1. monoclinic HfO2 in P21/c, Sn on Hf's site next to Ta on Hf's site, net spin 0 μB at charge -1 and 1 μB at charge -2, in a metastable form at charge -1: HISS (remark: the host also self-traps holes; such values missed their lab check) Eem^vert (h⁺ capture, initial q = -2) 4.49 eV, optical ionization energy (vertical) for hole detrapping from charge -1 6.43 eV
2. wurtzite gallium(III) nitride in P6_3mc, missing Ga atom next to Fe replacing Ga, net spin 3 μB at charge +1 and 2 μB at charge 0: DD-r²SCAN (remark: the spin is unsure; may be a broken-symmetry spin state; such values missed their lab check) vertical optical emission energy, conduction band to defect, charge +1 before capture 2.24 eV, vertical defect-to-conduction-band transition energy, initial charge 0 3.23 eV, Eem^vert (h⁺ capture, initial q = 0) 0.46 eV, optical ionization energy (vertical) for hole detrapping from charge +1 1.45 eV
3. hafnium zirconate (HfZrO4) in Pc, missing Hf atom, net spin 1 μB at charge -3 and 0 μB at charge -4: HSE (remark: one charge is never the lowest (negative U); such energies were too low in their lab check) vertical optical emission energy, conduction band to defect, charge -3 before capture 2.17 eV, vertical defect-to-conduction-band transition energy, initial charge -4 5.23 eV
4. alpha-quartz silicon dioxide in P3_221, oxygen divacancy, net spin 1 μB at charge +1 and 0 μB at charge 0, in a metastable form at charge +1: r²SCAN (remark: one charge is never the lowest (negative U); such energies were too low in their lab check) vertical optical emission energy, conduction band to defect, charge +1 before capture 3.60 eV, optical ionization energy (vertical) for hole detrapping from charge +1 3.01 eV
5. zincblende gallium(III) arsenide, Tc replacing Ga, net spin 1 μB at charge +1 and 0 μB at charge 0: HSE (remark: such energies were too low in their lab check) vertical optical emission energy, conduction band to defect, charge +1 before capture 1.14 eV, vertical defect-to-conduction-band transition energy, initial charge 0 1.29 eV, Eem^vert (h⁺ capture, initial q = 0) 0.06 eV, optical ionization energy (vertical) for hole detrapping from charge +1 0.21 eV
6. 3C-carborundum in F-43m, Cl replacing C, net spin 0 μB at charge +3 and 1 μB at charge +2: DD-r²SCAN (remark: such values missed their lab check) vertical optical emission energy, conduction band to defect, charge +3 before capture 0.81 eV, vertical defect-to-conduction-band transition energy, initial charge +2 1.09 eV, Eem^vert (h⁺ capture, initial q = +2) 1.51 eV, optical ionization energy (vertical) for hole detrapping from charge +3 1.79 eV
7. α-aluminium oxide in R-3c, Pt in an interstitial position, net spin 1 μB at charge -1 and 0 μB at charge -2, in a metastable form at charge -2: HSE (remark: one charge is never the lowest (negative U); such energies were too low in their lab check) vertical optical emission energy, conduction band to defect, charge -1 before capture 0.53 eV, vertical defect-to-conduction-band transition energy, initial charge -2 3.60 eV, Eem^vert (h⁺ capture, initial q = -2) 4.52 eV, optical ionization energy (vertical) for hole detrapping from charge -1 7.58 eV
8. hexagonal lanthanum(III) oxide in P-3m1, Sb replacing La, net spin 0 μB at charge 0 and 1 μB at charge -1: r²SCAN (remark: one charge is never the lowest (negative U); the host also self-traps holes; such energies were too low in their lab check) Eem^vert (h⁺ capture, initial q = -1) 1.96 eV
9. monoclinic ZrO2 in P21/c, Pt on Zr's site, net spin 0 μB at charge 0 and 1 μB at charge -1: r²SCAN (remark: one charge is never the lowest (negative U); the host also self-traps holes; such energies were too low in their lab check) Eem^vert (h⁺ capture, initial q = -1) 1.38 eV, optical ionization energy (vertical) for hole detrapping from charge 0 3.88 eV
10. C in Fd-3m, Be on C's site next to a vacancy of C, net spin 1 μB at charge -1 and 2 μB at charge -2: HSE (remark: such energies were too low in their lab check) vertical optical emission energy, conduction band to defect, charge -1 before capture 2.49 eV, vertical defect-to-conduction-band transition energy, initial charge -2 2.70 eV, Eem^vert (h⁺ capture, initial q = -2) 2.59 eV, optical ionization energy (vertical) for hole detrapping from charge -1 2.81 eV
11. wurtzite AlN in P63mc, Al on N's site, net spin 3 μB at charge +1 and 2 μB at charge 0: HSE (remark: such energies were too low in their lab check) vertical optical emission energy, conduction band to defect, charge +1 before capture 1.33 eV, vertical defect-to-conduction-band transition energy, initial charge 0 2.87 eV, Eem^vert (h⁺ capture, initial q = 0) 2.72 eV, optical ionization energy (vertical) for hole detrapping from charge +1 4.26 eV
12. diamond cubic Si in Fd-3m, Bi on Si's site next to interstitial Si, net spin 0 μB at charge +3 and 1 μB at charge +2: r²SCAN (remark: one charge is never the lowest (negative U); the pair isn't bound at some charges; such energies were too low in their lab check) vertical optical emission energy, conduction band to defect, charge +3 before capture 0.59 eV, optical ionization energy (vertical) for hole detrapping from charge +3 0.19 eV
13. anatase titania, N replacing O, net spin 1 μB at charge 0 and 0 μB at charge -1: DD-r²SCAN (remark: one charge is never the lowest (negative U); such values missed their lab check) vertical optical emission energy, conduction band to defect, charge 0 before capture 0.87 eV, vertical defect-to-conduction-band transition energy, initial charge -1 3.20 eV
14. rhombohedral LaAlO3 in R-3c, N on O's site, net spin 2 μB at charge +1 and 1 μB at charge 0: HISS (remark: one charge is never the lowest (negative U); the spin is unsure; such values missed their lab check) vertical optical emission energy, conduction band to defect, charge +1 before capture 3.17 eV, vertical defect-to-conduction-band transition energy, initial charge 0 5.50 eV, Eem^vert (h⁺ capture, initial q = 0) 0.66 eV, optical ionization energy (vertical) for hole detrapping from charge +1 2.99 eV
15. β-trisilicon tetranitride, H in an interstitial position next to a Si-on-N antisite, on the N site with 3 Si neighbours at a mean 1.74 Å, net spin 1 μB at charge -1 and 0 μB at charge -2, in a metastable form at charge -2: DD-r²SCAN (remark: one charge is never the lowest (negative U); the pair isn't bound at some charges; such values missed their lab check) vertical optical emission energy, conduction band to defect, charge -1 before capture 0.70 eV, vertical defect-to-conduction-band transition energy, initial charge -2 2.87 eV, Eem^vert (h⁺ capture, initial q = -2) 4.08 eV, optical ionization energy (vertical) for hole detrapping from charge -1 6.25 eV
16. BN in F-43m, vanadium (V, which isn't a vacancy) on B's site, net spin 0 μB at charge +2 and 1 μB at charge +1: DD-r²SCAN (remark: such values missed their lab check) vertical optical emission energy, conduction band to defect, charge +2 before capture 5.57 eV, optical ionization energy (vertical) for hole detrapping from charge +2 1.11 eV
17. bixbyite yttrium(III) oxide, Bi replacing Y, on the Y site with 6 O neighbours at a mean 2.28 Å, net spin 0 μB at charge +2 and 1 μB at charge +1: HISS (remark: one charge is never the lowest (negative U); such values missed their lab check) vertical optical emission energy, conduction band to defect, charge +2 before capture 2.29 eV, vertical defect-to-conduction-band transition energy, initial charge +1 5.29 eV
18. bixbyite indium sesquioxide in Ia-3, Hg replacing In, on the In site with 6 O neighbours at a mean 2.19 Å, net spin 1 μB at charge 0 and 0 μB at charge -1: HISS (remark: such values missed their lab check) vertical optical emission energy, conduction band to defect, charge 0 before capture 0.63 eV, vertical defect-to-conduction-band transition energy, initial charge -1 2.59 eV
19. β-gallia in C2/m, missing O atom next to Al replacing Ga, on the Ga site with 6 O neighbours at a mean 2.00 Å and the O site with 3 Ga neighbours at a mean 1.87 Å, net spin 1 μB at charge +1 and 0 μB at charge 0, in a metastable form at charge +1: HSE (remark: one charge is never the lowest (negative U); the pair isn't bound at some charges; the host also self-traps holes; such energies were too low in their lab check) Eem^vert (h⁺ capture, initial q = 0) 0.76 eV, optical ionization energy (vertical) for hole detrapping from charge +1 3.43 eV
20. hafnon (hafnium orthosilicate), N replacing O, net spin 1 μB at charge +2 and 0 μB at charge +1, in a metastable form at charge +1: r²SCAN (remark: one charge is never the lowest (negative U); the same atoms are lower as another defect; such energies were too low in their lab check) vertical optical emission energy, conduction band to defect, charge +2 before capture 4.11 eV, optical ionization energy (vertical) for hole detrapping from charge +2 1.88 eV